Calculated properties

## amorphous SiO2 with 4.1 OH per nm², band of the bend of CH bonded to two C and Ru (mixed with the C-C stretch of CH bonded to two C and Ru; the 3rd highest in wavenumber of 4 such; 2 modes per cell) at the reacting site before the step O-H* + O-Ru(C5H5)* → (O)2Ru* + CpH (earlier: RuCp2 binds at O-H and loses Cp as CpH), 1.5 nm² cell
DFT-PBEsol results
remark: such values missed their lab check in r2SCAN+rVV10; one small patch, and a learned potential made the glass
intensity-weighted average harmonic wavenumber: 983 cm^-1

## clean Mo(110) surface, band of the bend of CH bonded to two C and two Mo (mixed with the bend of CH bonded to two C and Mo; C-C stretch of CH bonded to two C and two Mo; the 6th highest in wavenumber of 7 such; 2 modes per cell) at the reacting site after the step RuCp2 → Ru(C5H5)* + C5H5*, in-plane cell area of 1.1 nm²
rev-vdW-DF2 results
remark: such values missed their lab check in r2SCAN+rVV10; the product may have lower forms
intensity-weighted average harmonic wavenumber: 844 cm^-1